First-principles data

Task: estimate the r2SCAN+rVV10 result for SiMe3(OH) adsorbed on α-quartz SiO2(0001) with 9.7 geminal silanols per nm² (coverage 0.70 per nm², intact).
Answer: sum of the net atomic Bader charges over the adsorbate 0.03 e and adsorption-induced change in vacuum level, ΔE_vac -0.31 eV

Q: What does PBE0-D3(BJ)/SMD//B3LYP-D4 give for Si-H cleavage by H2O(l) in SiF3-H (3 further explicit waters, in pure water, associative path) (remark: this method missed its lab check; the change with temperature is unreliable)?
A: The log10 of the reaction rate per bond in 1/s from the Eyring equation for pure water at 80 °C is 3.5 and the log10 of the reaction rate per bond in 1/s from the Eyring equation for pure water at 160 °C is 3.9.

Task: estimate the RPBE//rev-vdW-DF2 result for the surface reaction BHI2_ads → BHI_ads + I_ads on single-crystal Mo(321) (remark: not checked against measurements).
Answer: energy of reaction with all species adsorbed separately -2.79 eV

Q: What does DD-PBE0 on HSE06 geometries give for H in an interstitial position in HfZrO4 in Pc (polar orthorhombic phase, Hf and Zr in alternate (001) planes, charge 0, spin 1/2, about C1 symmetry, nucleus: Zr with 7 O at 2.05 to 2.25 Å, 3.53 Å from the atom with the most spin) (remark: hardly checked against measurements for such a metal; this charge is never the stable one; the orbital term is left out, and may be large; the isotropic part lacks core polarization)?
A: The axial hyperfine parameter b of ⁹¹Zr (defined by A∥ = a + 2b) is 1.05 MHz.